First-principles data

According to r2SCAN, tetragonal Pb2CaNP (space group P4/mmm) has a density ρ of 7.199 g/cc, an average distance from each atom to its closest neighbor of 2.614 Å, a unit-cell edge length a of 4.948 Å, a c of 4.706 Å and a ⟨dNN⟩ (P site, 12-fold coordination) of 3.442 Å.
According to PBEsol, tetragonal HfCuIr2Co2Al2 (space group P-4m2) has a density ρ of 12.53 g/cc, an average distance from each atom to its closest neighbor of 2.558 Å, a unit-cell edge length a of 4.200 Å, a c of 5.999 Å and a ⟨dNN⟩ (Cu site, 8-fold coordination) of 2.539 Å.
According to r2SCAN, CuAu-I ordered In0.5Ga0.5As (space group P-4m2) has a density ρ of 5.435 g/cc, an average distance from each atom to its closest neighbor of 2.518 Å, a unit-cell edge length a of 4.153 Å, a c of 5.922 Å and a ⟨dNN⟩ (As site, 4-fold coordination) of 2.552 Å.
According to r2SCAN, tetragonal Ca2IrO4 (space group P4/mmm) (remark: doubtful: a missing or small moment may come from starting with too little spin, or none) has a density ρ of 5.888 g/cc, an average distance from each atom to its closest neighbor of 2.085 Å, a unit-cell edge length a of 5.623 Å, a c of 3.000 Å and a ⟨dNN⟩ (Ca site, 8-fold coordination) of 2.491 Å.
According to r2SCAN, tetragonal LuAgP2 (space group P4/nmm) has a density ρ of 7.963 g/cc, an average distance from each atom to its closest neighbor of 2.709 Å, a unit-cell edge length a of 3.759 Å, a c of 10.18 Å and a ⟨dNN⟩ (Ag site, 8-fold coordination) of 2.677 Å.
According to r2SCAN, tetragonal CdNiOS (space group P4/nmm) has a density ρ of 5.925 g/cc, an average distance from each atom to its closest neighbor of 2.253 Å, a unit-cell edge length a of 3.750 Å, a c of 8.737 Å and a ⟨dNN⟩ (Ni site, 4-fold coordination) of 1.914 Å.
At the HSE06 level, triclinic Rb4BeAsP (space group P1) shows a density ρ of 2.881 g/cc, an average distance from each atom to its closest neighbor of 2.856 Å, a unit-cell edge length a of 9.396 Å, a unit-cell edge length b of 10.20 Å and a c of 10.20 Å.
At the r2SCAN level, tetragonal Nb2WGe2 (space group P4/mbm) shows a density ρ of 10.58 g/cc, an average distance from each atom to its closest neighbor of 2.593 Å, a unit-cell edge length a of 6.714 Å, a c of 3.587 Å and a ⟨dNN⟩ (Nb site, 6-fold coordination) of 2.675 Å.